Relaxed structures from a DFT study of these cases:
- an In dangling bond (backed by two As and two O) with added Cl near the interface of Al2O3 on In-terminated InAs(001)
- an In dangling bond (backed by two As and two O) near the interface of Al2O3 on In-terminated InAs(001)

They can include metastable forms and reference structures, such as a clean host or a free molecule. Learned potentials proposed many of the starting structures, and made any amorphous part.

A periodic cell (Al62As40ClHIn48O104), relaxed in r2SCAN:
256
Lattice="12.2171 0 0 0 12.2171 0 -0.1269 -0.2775 28.9809" pbc="T T T"
In 3.288 5.441 0.021
In 2.69 0.173 0.328
In 8.959 6.127 0.538
In 6.316 8.735 0.504
In 11.946 9.038 0.483
In 6.169 2.969 0.596
In 9.221 11.845 0.619
As 1.391 4.178 1.435
As 4.45 7.309 1.636
As 1.467 10.565 1.774
As 10.743 1.322 1.896
As 4.416 1.475 1.859
As 7.416 10.59 1.986
As 7.566 4.557 2.098
As 10.651 7.399 2.053
In 0.087 5.788 3.229
In 3.012 8.951 3.2
In 2.87 3.001 3.323
In 9.172 2.918 3.359
In 9.071 9.026 3.386
In 0.03 12.043 3.439
In 5.908 12.138 3.435
In 5.919 6.018 3.466
As 1.516 7.421 4.787
As 1.498 1.405 4.925
As 7.577 1.395 4.861
As 4.424 4.431 4.928
As 10.725 4.406 4.873
As 7.533 7.521 4.912
As 4.459 10.472 4.859
As 10.639 10.53 4.901
In 9.118 5.951 6.33
In 12.172 8.93 6.348
In 6.036 2.906 6.393
In 12.157 2.877 6.45
In 6.039 9.033 6.436
In 2.997 12.041 6.401
In 9.085 12.062 6.402
In 2.974 5.992 6.467
As 4.536 1.343 7.924
As 10.597 1.374 7.943
As 7.579 4.454 7.883
As 10.627 7.438 7.912
As 1.456 10.502 7.885
As 1.45 4.422 7.961
As 4.559 7.482 7.971
As 7.573 10.543 7.958
In 2.999 2.883 9.437
In 9.087 2.951 9.437
In 9.09 8.961 9.447
In 3.054 9.071 9.429
In 12.136 12.026 9.404
In 6.076 5.924 9.498
In 12.096 5.891 9.486
In 6.051 12.06 9.494
As 1.53 7.449 10.825
As 1.435 1.351 10.943
As 10.645 10.503 10.94
As 7.569 1.437 10.961
As 4.542 4.341 10.993
As 7.607 7.436 11.027
As 4.528 10.564 11.048
As 10.583 4.384 11.08
In 0.099 8.998 12.341
In 9.149 -0.09 12.393
In 2.973 5.927 12.404
In 2.984 -0.066 12.523
In 12.124 2.795 12.54
In 6.005 2.803 12.607
In 6.052 8.945 12.561
In 9.117 5.975 12.686
As 10.889 7.576 13.932
As 7.481 10.771 13.877
As 1.441 4.409 13.968
As 4.387 7.43 13.977
As 1.464 10.565 13.971
As 7.441 4.37 14.143
As 10.686 1.202 14.163
As 4.431 1.357 14.224
Cl 7.833 7.452 14.796
In 9.357 9.469 15.101
In 8.769 2.504 15.352
In 3.188 3.281 15.531
In 0.027 5.959 15.514
In 2.949 9.098 15.529
In 5.809 5.93 15.714
In 12.104 11.732 15.707
In 5.856 11.864 15.733
O 7.199 1.272 16.033
O 4.756 10.046 16.155
O 11.059 9.985 16.302
O 4.024 4.979 16.541
O 10.888 5.152 16.735
O 1.405 6.69 16.995
O 6.395 7.508 17.095
O 1.242 0.081 17.235
O 3.77 7.686 17.213
O 8.297 9.832 17.23
Al 5.161 8.735 17.275
O 2.387 2.628 17.355
O 8.943 2.649 17.404
O 9.653 7.754 17.469
O 1.722 9.611 17.478
Al 3.039 6.072 17.584
Al 9.747 5.966 17.682
Al 7.908 8.145 17.736
Al 7.242 1.339 17.794
O 11.47 1.743 17.783
O 8.119 5.311 17.767
Al 10.724 9.19 17.835
Al 0.942 1.682 17.945
O 5.992 0.069 17.972
Al 1.317 8.054 18.131
Al 1.857 11.12 18.393
O 8.651 0.462 18.469
Al 8.207 3.768 18.538
Al 8.658 10.96 18.537
O 5.768 9.622 18.633
Al 9.986 1.755 18.698
O 6.715 2.785 18.731
O 10.41 10.643 18.816
O 11.951 8.412 18.879
O 3.428 11.407 18.946
Al 2.932 3.153 18.978
O 2.605 4.891 18.973
Al 5.107 11.218 19.023
O 5.509 5.126 19.433
O 9.982 5.941 19.433
O 2.364 7.381 19.366
O 7.625 7.68 19.433
O 1.591 2.136 19.608
O 9.199 3.058 19.842
Al 6.345 6.505 19.93
O 0.774 11.53 19.874
O 8.036 10.203 19.955
O 4.226 2.646 20.094
Al 5.795 3.541 20.053
Al 11.182 11.52 20.151
O 10.609 0.948 20.3
O 0.194 6.174 20.335
Al 6.552 9.18 20.273
Al 1.915 5.722 20.433
O 5.252 7.839 20.351
O 11.532 3.413 20.45
Al 11.071 5.053 20.486
Al 11.623 7.817 20.563
Al 3.537 7.925 20.564
Al 9.006 6.669 20.79
O 5.543 10.783 20.796
Al 0.81 2.821 21.039
O 9.892 8.186 20.967
O 7.429 6.084 21.279
O 2.976 9.437 21.254
Al 1.53 -0.04 21.408
Al 10.084 2.412 21.352
Al 8.936 9.752 21.444
O 3.092 6.512 21.513
O 10.606 10.561 21.535
O 3.287 0.1 21.62
O 6.686 3.591 21.583
O 1.705 4.243 21.575
O 5.915 1.097 21.669
Al 4.216 1.659 21.651
O 10.072 5.548 21.836
O 0.303 8.294 21.945
O 7.353 8.828 21.969
Al 4.074 10.669 21.957
O 0.82 1.417 22.1
O 8.764 1.693 22.341
O 8.272 11.192 22.338
Al 6.592 11.76 22.269
Al 1.649 9.353 22.509
O 0.846 10.956 22.466
Al 7.069 2.191 22.613
Al 7.076 5.154 22.739
O 3.814 2.713 22.945
O 10.985 2.996 22.904
O 5.269 5.176 23.009
Al 4.026 6.42 22.977
Al 11.424 10.792 23.106
O 4.825 7.933 23.156
O 5.36 10.953 23.197
Al 8.98 0.22 23.447
Al 1.488 4.598 23.352
O 0.117 5.637 23.39
Al 6.534 8.162 23.41
O 10.85 0.242 23.512
O 8.462 4.348 23.521
Al 12.069 1.723 23.646
Al 10.426 4.993 23.556
O 3.016 10.419 23.612
O 7.16 0.599 23.796
Al 0.013 7.449 23.786
O 1.794 8.242 23.835
Al 4.779 3.741 23.927
O 2.831 5.583 24.05
O 7.221 6.625 23.995
O 6.333 2.865 24.187
O 11.504 9.385 24.165
O 1.06 3.16 24.273
O 10.461 6.755 24.279
Al 4.262 11.333 24.472
O 8.938 11.345 24.943
O 6.572 9.09 24.985
O 4.492 0.713 25.066
Al 8.354 3.644 25.131
Al 2.681 9.184 25.065
O 0.647 0.911 25.227
Al 6.491 1.301 25.34
O 10.084 4.159 25.328
Al 7.494 10.48 25.541
O 4.505 4.532 25.558
Al 3.403 5.956 25.729
O 0.372 7.527 25.674
Al 7.325 6.413 25.785
O 3.579 7.757 25.772
O 4.217 10.167 25.799
O 8.183 2.022 25.897
Al 1.317 2.475 25.874
Al 11.999 9.282 25.892
Al 10.458 6.914 26.013
O 1.449 10.155 26.004
O 7.265 4.635 26.166
Al 5.209 8.446 26.194
O 6.454 11.75 26.225
O 11.401 10.933 26.398
Al 0.697 11.79 26.405
O 8.758 7.122 26.492
Al 9.72 11.185 26.541
Al 4.105 1.411 26.645
O 5.85 6.876 26.573
O 5.654 2.259 26.727
O 2.771 2.409 26.739
Al 5.673 4.059 26.781
Al 10.907 4.047 26.864
O 10.742 8.454 26.926
O 8.439 9.98 26.933
O 0.182 3.134 27.017
O 2.292 5.652 27.062
O 11.406 5.729 27.061
Al 5.123 10.992 27.131
Al 0.763 6.61 27.16
Al 8.738 1.794 27.603
O 9.539 0.23 27.693
O 5.52 9.41 27.737
O 4.053 -0.012 27.751
Al 9.113 8.581 27.761
O 10.061 2.915 27.937
O 0.972 0.361 27.988
H 9.112 5.05 28.044
O 5.028 4.265 28.41
O 0.976 7.608 28.523
O 7.561 1.562 28.842
In 11.945 2.044 28.805
O 8.034 7.739 28.934
O 10.019 9.753 28.971

A periodic cell (Al62As40ClHIn48O104), relaxed in r2SCAN:
256
Lattice="12.2171 0 0 0 12.2171 0 -0.1269 -0.2775 28.9809" pbc="T T T"
In 2.682 0.202 0.316
In 6.308 8.739 0.492
In 11.968 9.059 0.497
In 6.162 3.022 0.576
In 8.966 6.136 0.576
In 9.237 11.846 0.646
As 1.38 4.222 1.408
As 4.433 7.334 1.638
As 4.415 1.513 1.842
As 1.465 10.607 1.785
As 10.742 1.374 1.88
As 7.405 10.607 1.985
As 7.54 4.589 2.122
As 10.649 7.447 2.074
In 0.089 5.833 3.245
In 3.016 8.997 3.222
In 2.868 3.046 3.308
In 9.164 2.961 3.38
In 9.06 9.068 3.419
In 0.021 12.099 3.448
In 5.911 12.181 3.436
In 5.9 6.057 3.489
As 1.502 7.482 4.811
As 7.565 1.444 4.883
As 1.492 1.467 4.932
As 4.403 4.474 4.949
As 10.715 4.464 4.893
As 7.517 7.566 4.938
As 4.448 10.537 4.881
As 10.627 10.59 4.921
In 6.026 2.961 6.427
In 9.115 6.015 6.375
In 12.156 8.997 6.387
In 2.986 12.115 6.436
In 9.079 12.124 6.437
In 12.163 2.948 6.475
In 2.969 6.059 6.49
In 6.025 9.089 6.461
As 7.565 4.52 7.925
As 1.443 10.573 7.925
As 4.514 1.423 7.978
As 10.598 1.447 7.967
As 1.442 4.51 7.995
As 4.547 7.546 8.009
As 10.607 7.518 7.971
As 7.549 10.608 7.982
In 3.003 3.006 9.5
In 9.097 3.027 9.472
In 12.108 5.985 9.544
In 9.046 9.042 9.51
In 3.039 9.138 9.476
In 6.024 12.109 9.535
In 12.131 12.11 9.453
In 6.069 5.996 9.554
As 1.525 7.548 10.916
As 1.442 1.454 10.978
As 7.55 1.506 10.968
As 10.594 10.618 10.984
As 4.524 4.462 11.1
As 10.592 4.465 11.121
As 7.55 7.535 11.108
As 4.503 10.625 11.116
In 0.092 9.163 12.382
In 9.113 0.037 12.467
In 2.978 0.037 12.576
In 6.014 2.855 12.639
In 12.116 2.861 12.598
In 2.983 6.085 12.562
In 9.121 6.067 12.719
In 5.922 8.962 12.71
As 10.921 7.664 13.943
As 7.444 10.829 13.918
As 1.497 4.419 14.034
As 1.289 10.863 14.013
As 7.509 4.375 14.142
As 10.653 1.31 14.233
As 4.505 1.387 14.311
As 4.378 7.45 14.299
Cl 7.785 7.5 14.752
In 9.338 9.517 15.092
In 2.89 9.401 15.36
In 0.106 6.039 15.497
In 8.88 2.683 15.564
In 3.29 3.33 15.605
In 5.992 11.932 15.852
In 11.97 11.96 15.99
In 6.227 5.708 16.113
O 7.313 1.44 16.253
O 11.028 10.059 16.297
O 4.647 10.042 16.359
O 4.202 4.998 16.633
O 10.809 5.471 16.661
O 1.612 6.663 16.957
O 6.362 7.607 17.069
O 1.563 0.007 17.185
O 8.3 10.089 17.234
O 2.493 2.655 17.434
O 7.92 5.223 17.397
Al 5.011 8.659 17.414
O 1.778 9.486 17.413
Al 9.481 6.113 17.477
O 9.379 7.888 17.516
O 9.439 2.979 17.575
O 11.68 1.341 17.663
Al 3.144 5.972 17.678
Al 10.588 9.228 17.79
Al 7.672 8.514 17.887
Al 7.301 1.373 17.996
Al 1.179 1.543 17.979
O 6.093 0.073 18.108
Al 1.21 7.98 18.075
O 3.881 7.539 18.233
Al 1.994 10.978 18.334
O 8.786 0.644 18.591
Al 8.427 3.962 18.647
O 5.995 9.54 18.612
Al 8.726 11.13 18.598
O 11.794 8.324 18.711
Al 10.414 1.997 18.758
O 6.963 2.893 18.835
O 10.448 10.691 18.792
O 2.575 4.9 19.028
O 3.555 11.119 18.965
Al 2.93 3.162 19.105
Al 5.235 11.112 19.052
O 9.496 5.559 19.237
O 5.551 5.119 19.427
O 7.571 7.627 19.478
O 11.72 3.309 19.649
O 1.807 7.451 19.615
O 1.699 1.977 19.671
O 0.873 11.429 19.774
O 8.111 10.15 19.927
Al 6.252 6.527 20.032
O 4.324 2.626 20.083
O 9.357 3.166 20.094
Al 5.873 3.554 20.079
Al 11.299 11.457 20.11
Al 10.787 4.705 20.248
O 12.087 5.96 20.171
Al 3.475 7.823 20.2
O 10.759 0.911 20.306
Al 1.669 5.713 20.405
Al 11.63 7.676 20.431
Al 6.6 9.124 20.377
O 5.242 7.88 20.496
Al 8.921 6.612 20.702
O 9.893 8.083 20.825
O 5.638 10.697 20.806
Al 0.568 2.703 20.976
O 3.022 9.31 21.165
Al 1.67 -0.149 21.3
O 7.372 6.083 21.33
O 3.101 6.428 21.323
Al 9.978 2.127 21.397
Al 9.008 9.696 21.42
O 3.416 -0.026 21.55
O 1.484 4.197 21.5
O 10.661 10.497 21.475
O 5.98 1.026 21.649
Al 4.259 1.577 21.607
O 6.726 3.548 21.624
O 10.011 5.471 21.692
O 0.242 8.149 21.882
Al 4.12 10.501 21.941
O 1.01 1.273 22.038
O 7.425 8.804 22.027
O 11.336 2.786 22.307
Al 1.65 9.194 22.328
O 0.903 10.834 22.327
O 8.342 11.179 22.316
Al 6.63 11.684 22.281
O 8.777 1.674 22.541
Al 7.037 2.13 22.649
Al 7.035 5.135 22.763
Al 3.972 6.403 22.832
O 3.853 2.625 22.903
O 5.222 5.144 22.936
Al 11.498 10.759 23.028
O 4.809 7.872 23.217
O 5.411 10.842 23.186
Al 1.348 4.575 23.263
O -0.02 5.631 23.401
Al 6.518 8.129 23.444
Al 8.989 0.13 23.537
O 10.895 0.202 23.455
Al 0.018 1.586 23.504
O 8.483 4.409 23.509
Al 10.28 5.232 23.49
O 3.059 10.361 23.554
Al -0.031 7.483 23.719
O 7.138 0.512 23.824
O 1.767 8.204 23.754
Al 4.755 3.716 23.872
O 2.752 5.539 23.927
O 7.178 6.584 24.035
O 11.518 9.382 24.107
O 6.341 2.854 24.178
O 0.971 3.109 24.184
O 10.348 6.89 24.216
Al 4.288 11.283 24.426
O 4.516 0.664 25.031
O 6.575 9.058 25.016
Al 2.681 9.155 24.968
O 8.955 11.287 25.002
O 0.738 0.842 25.139
Al 8.358 3.635 25.098
O 10.123 4.126 25.195
Al 6.484 1.266 25.35
O 4.488 4.548 25.486
Al 3.327 5.931 25.613
O 0.308 7.518 25.609
Al 7.48 10.453 25.59
O 3.546 7.724 25.725
Al 1.311 2.442 25.787
Al 7.303 6.402 25.822
Al 11.996 9.293 25.842
O 4.21 10.139 25.77
O 8.189 2.003 25.857
O 1.453 10.123 25.935
Al 10.444 6.958 25.969
O 7.263 4.612 26.152
Al 5.17 8.415 26.195
O 6.447 11.733 26.258
O 11.419 10.946 26.368
Al 0.735 11.765 26.363
O 8.755 7.093 26.511
Al 4.09 1.394 26.588
O 2.785 2.43 26.611
O 5.847 6.873 26.63
Al 9.735 11.113 26.623
O 5.631 2.256 26.686
Al 10.93 4.03 26.747
Al 5.641 4.059 26.731
O 0.195 3.114 26.937
O 10.703 8.501 26.856
O 2.248 5.643 26.984
O 11.374 5.724 26.976
O 8.394 9.961 26.995
Al 0.731 6.607 27.097
Al 5.082 10.975 27.114
Al 8.74 1.793 27.57
O 4.013 -0.013 27.712
O 9.521 0.217 27.707
O 5.46 9.397 27.742
O 10.074 2.917 27.833
Al 9.109 8.561 27.77
O 0.987 0.376 27.935
H 9.136 5.031 28.105
O 4.996 4.273 28.36
O 0.928 7.619 28.452
O 7.557 1.641 28.809
In 11.943 2.065 28.752
In 3.146 5.205 28.946
O 10.06 9.786 28.919
O 8.045 7.749 28.964

A periodic cell (Al62As40ClHIn48O104), relaxed in r2SCAN:
256
Lattice="12.2171 0 0 0 12.2171 0 -0.1269 -0.2775 28.9809" pbc="T T T"
In 2.678 0.199 0.318
In 6.317 8.737 0.497
In 11.977 9.055 0.497
In 6.162 3.018 0.571
In 8.975 6.133 0.566
In 9.248 11.845 0.638
As 1.394 4.209 1.41
As 4.45 7.322 1.642
As 4.429 1.498 1.841
As 1.483 10.592 1.786
As 10.76 1.363 1.877
As 7.427 10.599 1.987
As 7.559 4.575 2.113
As 10.669 7.429 2.066
In 0.11 5.82 3.243
In 3.041 8.986 3.224
In 2.89 3.035 3.307
In 9.183 2.949 3.376
In 9.089 9.054 3.408
In 0.042 12.088 3.446
In 5.934 12.172 3.434
In 5.925 6.041 3.486
As 1.532 7.462 4.81
As 1.523 1.448 4.929
As 7.597 1.423 4.884
As 10.742 4.444 4.889
As 4.434 4.453 4.948
As 7.556 7.544 4.928
As 4.483 10.519 4.88
As 10.659 10.567 4.917
In 6.057 2.937 6.427
In 9.147 5.995 6.374
In -0.022 8.98 6.386
In 6.072 9.068 6.449
In 3.025 12.1 6.432
In 9.114 12.097 6.436
In -0.021 2.93 6.468
In 3.004 6.039 6.488
As 7.604 4.489 7.922
As 1.498 10.546 7.923
As 4.553 1.397 7.983
As 10.646 1.414 7.959
As 1.482 4.481 7.991
As 4.608 7.513 7.993
As 10.651 7.493 7.967
As 7.591 10.579 7.985
In -0.018 12.096 9.447
In 3.039 2.979 9.504
In 9.139 2.988 9.457
In 12.156 5.963 9.54
In 9.094 9.01 9.508
In 3.124 9.12 9.457
In 6.066 12.078 9.54
In 6.1 5.949 9.557
As 1.633 7.499 10.878
As 1.509 1.417 11
As 7.582 1.489 10.965
As 10.656 10.595 10.962
As 4.564 4.417 11.115
As 10.641 4.422 11.098
As 7.596 7.486 11.1
As 4.542 10.612 11.134
In 0.223 9.16 12.293
In 9.172 0.026 12.429
In -0.035 2.852 12.59
In 3.033 6.038 12.589
In 3.078 0.068 12.65
In 6.014 2.776 12.67
In 9.123 5.967 12.695
In 5.983 8.933 12.676
As 11.099 7.508 13.75
As 7.595 10.72 13.87
As 1.318 10.853 13.997
As 1.56 4.361 14.082
As 10.671 1.321 14.211
As 7.49 4.336 14.153
As 4.445 7.445 14.295
As 4.684 1.253 14.419
In 9.603 9.364 14.796
Cl 7.988 7.396 14.852
In 2.944 9.421 15.341
In 0.143 5.986 15.525
In 8.86 2.631 15.564
In 3.394 3.234 15.615
In 6.364 11.596 16.05
In 11.952 11.971 15.96
In 6.21 5.768 16.099
O 7.372 1.327 16.302
O 10.992 10.062 16.263
O 4.681 10.044 16.383
O 4.213 4.981 16.634
O 10.802 5.712 16.724
O 1.629 6.66 16.962
O 6.355 7.688 17.044
O 1.52 0.006 17.168
O 7.987 10.319 17.236
O 2.491 2.643 17.434
O 7.892 5.301 17.398
O 1.804 9.484 17.411
Al 9.408 6.266 17.49
Al 4.969 8.656 17.452
O 9.437 3.034 17.553
O 9.298 8.067 17.564
O 11.655 1.365 17.652
Al 3.15 5.944 17.684
Al 10.611 9.272 17.784
Al 7.591 8.657 17.918
Al 7.278 1.409 18.047
Al 1.157 1.549 17.968
Al 1.217 7.982 18.073
O 6.117 0.091 18.243
O 3.875 7.51 18.258
Al 1.97 10.989 18.325
Al 8.421 4.027 18.615
Al 8.647 11.206 18.621
O 8.778 0.721 18.663
Al 10.393 2.033 18.749
O 11.8 8.367 18.708
O 5.894 9.547 18.679
O 6.947 2.96 18.812
O 10.378 10.739 18.75
O 2.553 4.892 19.032
O 3.513 11.185 18.982
Al 2.91 3.154 19.108
Al 5.188 11.145 19.122
O 9.469 5.622 19.23
O 5.5 5.142 19.442
O 7.514 7.661 19.477
O 11.705 3.339 19.636
O 1.79 7.462 19.625
O 1.67 1.975 19.666
O 0.833 11.435 19.756
O 8.077 10.144 19.913
Al 6.225 6.54 20.04
O 4.309 2.63 20.087
O 9.346 3.22 20.08
Al 5.85 3.578 20.078
Al 11.259 11.488 20.08
Al 10.761 4.735 20.227
O 12.068 5.98 20.159
Al 3.452 7.821 20.225
O 10.761 0.951 20.304
Al 1.646 5.714 20.405
Al 11.613 7.694 20.424
Al 6.555 9.123 20.413
O 5.209 7.872 20.548
Al 8.9 6.635 20.709
O 9.874 8.104 20.818
O 5.608 10.701 20.855
Al 0.536 2.71 20.967
O 3.006 9.32 21.179
Al 1.648 -0.139 21.281
O 7.355 6.091 21.327
O 3.066 6.429 21.341
Al 9.955 2.163 21.384
Al 8.985 9.707 21.409
O 10.639 10.519 21.449
O 1.461 4.199 21.495
O 3.393 -0.017 21.565
Al 4.237 1.586 21.617
O 6.707 3.556 21.621
O 5.954 1.033 21.662
O 9.997 5.493 21.686
O 0.217 8.157 21.882
O 0.985 1.28 22.029
O 7.409 8.811 22.042
Al 4.092 10.51 21.983
O 11.314 2.803 22.306
Al 1.622 9.199 22.323
O 0.888 10.841 22.314
O 8.319 11.191 22.301
Al 6.603 11.693 22.299
O 8.757 1.683 22.52
Al 7.019 2.139 22.647
Al 7.022 5.143 22.762
Al 3.955 6.411 22.84
O 3.833 2.64 22.91
O 5.209 5.155 22.938
Al 11.481 10.768 23.008
O 4.788 7.88 23.246
O 5.397 10.851 23.222
Al 1.337 4.577 23.259
O 10.877 0.208 23.448
O -0.031 5.636 23.396
Al 8.974 0.14 23.522
Al 0 1.594 23.497
O 8.473 4.414 23.503
Al 10.271 5.238 23.481
Al 6.501 8.133 23.458
O 3.041 10.379 23.577
Al -0.044 7.485 23.715
O 1.757 8.211 23.748
O 7.131 0.527 23.826
Al 4.741 3.728 23.877
O 2.739 5.54 23.934
O 7.167 6.588 24.037
O 11.505 9.394 24.096
O 6.329 2.865 24.179
O 0.956 3.113 24.18
O 10.338 6.895 24.213
Al 4.272 11.296 24.455
O 4.51 0.68 25.043
O 6.564 9.058 25.032
Al 2.667 9.156 24.971
O 8.937 11.292 24.987
O 0.726 0.845 25.135
Al 8.349 3.645 25.096
O 10.112 4.133 25.194
Al 6.475 1.276 25.353
O 4.481 4.557 25.492
Al 3.316 5.935 25.617
O 0.3 7.523 25.602
Al 7.47 10.455 25.594
O 3.53 7.729 25.737
Al 1.302 2.444 25.781
Al 7.293 6.412 25.825
Al 11.984 9.299 25.832
O 4.198 10.144 25.791
O 8.181 2.013 25.858
O 1.441 10.125 25.937
Al 10.434 6.962 25.967
O 7.257 4.622 26.152
Al 5.155 8.42 26.207
O 6.44 11.738 26.262
O 11.408 10.952 26.357
Al 0.726 11.768 26.359
O 8.747 7.105 26.508
Al 4.085 1.407 26.599
O 2.773 2.435 26.613
O 5.836 6.877 26.637
Al 9.726 11.133 26.6
O 5.627 2.267 26.695
Al 10.921 4.035 26.746
Al 5.636 4.071 26.735
O 0.185 3.115 26.932
O 10.701 8.504 26.853
O 2.237 5.64 26.986
O 11.367 5.729 26.973
O 8.399 9.975 26.995
Al 0.724 6.611 27.091
Al 5.081 10.98 27.128
Al 8.737 1.799 27.57
O 4.013 -0.003 27.72
O 9.526 0.226 27.7
O 10.069 2.925 27.838
Al 9.113 8.571 27.771
O 5.46 9.402 27.754
O 0.984 0.373 27.933
H 9.123 5.039 28.084
O 4.994 4.277 28.366
O 0.933 7.619 28.447
In 11.942 2.065 28.746
O 7.557 1.631 28.808
In 3.142 5.208 28.946
O 10.065 9.777 28.931
O 8.053 7.75 28.965
